Calculated properties

crystal	space group	case	theory	remark	result
KHF	No. 12	-	AFQMC	-	cohesive energy (E_coh) 3.283 eV/atom
Zr4RuRh	No. 123	-	PET-OMAD-S (machine-learned potential)	-	average volume per atom 18.5 Å3/atom
HfSn2Se6	No. 148	external pressure of 2 GPa	r²SCAN+D3(BJ)	-	average volume per atom 24.8 Å3/atom
BeHgZnTe3	No. 44	-	LAK	doubtful: it includes the strain energy of another functional's geometry	formation energy -0.28 eV/atom
PbGa2S2Se2	No. 66	-	DFT-PBEsol	-	harmonic mean of the directional hole effective masses 0.472 m0; Voigt–Reuss–Hill shear modulus 22.42 GPa; aggregate Young's modulus Y (VRH) 56.75 GPa; ν (Hill average) 0.266; longitudinal wave velocity of the polycrystalline aggregate 3.550 km/s
ordered LaAu2Zn0.5Cd1.5	No. 21	-	DFT-r2SCAN	-	electronic density of states near the Fermi level (within about 0.4 eV) 0.501 states/eV per atom; highest Γ-point phonon frequency of the simulation cell 162.6 1/cm; mixing energy relative to LaAu2Zn2 and LaAu2Cd2 in the I4/mmm structure 8.687 meV per atom
cubic BAs	F-43m	-	DFT-PBEsol	-	highest Γ-point phonon frequency of the simulation cell 690.2 1/cm
LiAgB2Se4	I-4	-	DFT-PBEsol	-	harmonic mean of the directional hole effective masses 0.797 m0; Voigt–Reuss–Hill shear modulus 27.45 GPa; aggregate Young's modulus Y (VRH) 72.93 GPa; elastic constant C11 112.5 GPa; elastic constant C12 50.12 GPa
Ca2RuZnO6	I4/m	-	optB86b-vdW	-	magnetic moment 0.20 μB/atom
NiPdAg4	Pmmm	-	SevenNet-0 (machine-learned potential)	-	lowest zone-centre optic mode frequency (negative when imaginary) 39.54 1/cm
ScInS2	No. 166	-	DFT-PBEsol	-	average volume per atom 21.6 Å3/atom
TlMgYCl6	No. 149	-	DFT (LDA)	-	formation energy -2.03 eV/atom